Simulation summary

| Crystal | Space group | Case | Method | Remark | Result |
|---|---|---|---|---|---|
| YRhC2 | Amm2 | -2% uniaxial strain along [010] | DFT (LDA) | - | density of states within about 0.2 eV of the Fermi level 0.193 states/eV per atom |
| Mo$_4$Mn | R$\bar{3}$m, no. 166 | - | WC | not the ground state | density of states within about 0.2 eV of the Fermi level 1.060 states/eV per atom; spin polarisation near the Fermi level 43.57 %; largest spin moment on one atom 2.266 μB |